{"compound": "CaMgCr4O8", "space_group": "F-43m", "method": "PBEsol", "remark": "not the ground state", "effective mass of electrons [m₀]": 1.01}
{"compound": "In2Al8P5SbAs4", "space_group": "Cm", "method": "PBE", "effective mass of electrons [m₀]": 0.35}
{"compound": "ordered Sc0.6In0.4N", "space_group": "C2/m", "method": "rev-vdW-DF2", "effective mass of electrons [m₀]": 0.52}
{"compound": "ZrGe2Si3N8", "space_group": "C2/m", "method": "AM05", "effective mass of electrons [m₀]": 0.35}
{"compound": "Tl6TaNbSe8", "space_group": "P-43m", "method": "PBE", "effective mass of electrons [m₀]": 1.22}
{"compound": "ZrCl4", "space_group": "P2/c", "method": "r2SCAN", "remark": "doubtful", "effective mass of electrons [m₀]": 3.13}
{"compound": "NaLiAg2Cl4", "space_group": "Pmm2", "method": "r2SCAN", "effective mass of electrons [m₀]": 0.40}
{"compound": "BiSbSeS2", "system": "sheet", "method": "PBE+D3(BJ)", "effective mass of electrons [m₀]": 0.15}
{"compound": "AlTaO4", "space_group": "I41md", "method": "PBE", "remark": "doubtful", "effective mass of electrons [m₀]": 1.20}
{"compound": "ordered Ge0.5Si0.5O2", "space_group": "Pmmm", "method": "PBE", "effective mass of electrons [m₀]": 0.33}
{"compound": "GeSb2Se2Te2", "space_group": "R3m", "method": "PBEsol", "remark": "doubtful: the gap is so narrow that the bands may be inverted", "effective mass of electrons [m₀]": 0.11}
{"compound": "SnPbGe6S3Se5", "system": "atomically thin sheet", "method": "PBE", "effective mass of electrons [m₀]": 0.26}
{"compound": "ordered MoS1.5Se0.5", "space_group": "P21/m", "system": "atomically thin sheet, number of layers: 2", "method": "optB88-vdW", "remark": "doubtful", "effective mass of electrons [m₀]": 0.62}
{"compound": "Zr3GeO8", "space_group": "I-42m", "method": "PBEsol", "remark": "doubtful", "effective mass of electrons [m₀]": 1.23}
{"compound": "CdPb3O4", "space_group": "P4mm", "system": "sheet, 2 layers", "method": "rev-vdW-DF2", "effective mass of electrons [m₀]": 0.48}
{"compound": "3R-MoS2", "space_group": "R3m", "system": "sheet, 1 layer", "method": "PBE+D3(BJ)", "effective mass of electrons [m₀]": 0.47}
{"compound": "LiAg3Mg2C4O12", "space_group": "P1", "method": "PBEsol", "effective mass of electrons [m₀]": 0.72}
{"compound": "3R-WS2", "space_group": "R3m", "system": "atomically thin sheet, number of layers: 2", "method": "PBE+rVV10L", "effective mass of electrons [m₀]": 0.30}
{"compound": "ordered Cd0.5Hg0.5Cl2", "space_group": "C2/m", "method": "PBE+D3", "effective mass of electrons [m₀]": 0.41}
{"compound": "InGaS3", "space_group": "R3c", "method": "PBEsol", "effective mass of electrons [m₀]": 0.07}
{"compound": "MgCd2ZnTe2S2", "space_group": "P1", "method": "GLLB-SC", "effective mass of electrons [m₀]": 0.17}
{"compound": "Y2Sc4AlGaN8", "space_group": "P1", "method": "r2SCAN", "effective mass of electrons [m₀]": 0.33}
{"compound": "Cu2WS2Se2", "space_group": "Fmm2", "system": "atomically thin sheet, 1 monolayer", "method": "PBE+D3(BJ)", "remark": "doubtful: differences from other cells or methods may come from unequal k-meshes, smearings or other settings", "effective mass of electrons [m₀]": 1.17}
{"compound": "BaPbZr2O6", "space_group": "P4/mmm", "method": "PBE", "remark": "doubtful", "effective mass of electrons [m₀]": 0.55}
{"compound": "Pb4SnS4Se", "space_group": "I4mm", "method": "PBEsol", "effective mass of electrons [m₀]": 0.34}
{"compound": "Al3Ga3As4Sb2", "space_group": "Cm", "method": "r2SCAN+D3(BJ)", "effective mass of electrons [m₀]": 0.10}
{"compound": "InGaSe2", "space_group": "P63mc", "method": "PBE+D3(BJ)", "effective mass of electrons [m₀]": 0.08}
{"compound": "TiSiO4", "space_group": "Cmmm", "method": "PBE+U", "effective mass of electrons [m₀]": 0.90}
{"compound": "r-BN", "method": "r2SCAN+rVV10", "effective mass of electrons [m₀]": 0.49}
{"compound": "MgGe2O5", "space_group": "Cmcm", "method": "r2SCAN", "effective mass of electrons [m₀]": 0.32}
{"compound": "Ti2Pt2GeSi", "space_group": "R3m", "method": "PBEsol", "effective mass of electrons [m₀]": 0.54}
{"compound": "KO4Br", "space_group": "I41/a", "method": "RPBE", "effective mass of electrons [m₀]": 0.93}